First-principles data

Q: What does B3LYP give for Se substituting for S (site 3 of 4) in Rb2AgAsS4 in P-1 (1 in 16)?
A: The calculated largest energy gap near the Fermi level is 2.938 eV and the calculated energy gap between occupied and unoccupied states is 2.938 eV.

Task: estimate the MS-B86bl result for Fe₂Ca₂O₄BrCl in Cm, no. 8.
Answer: net spin moment 1.00 Bohr magnetons per atom

Task: estimate the HSE06 hybrid DFT result for a (100)-oriented surface of RhCaSb₂ in P4/nmm, no. 129 (10.8 Å film).
Answer: calculated band gap 0.00 eV

Task: estimate the DFT (PBEsol) result for InTiZr₂ in P4/mmm, no. 123.
Answer: density of states within about 0.4 eV of the Fermi energy 1.085 states/eV per atom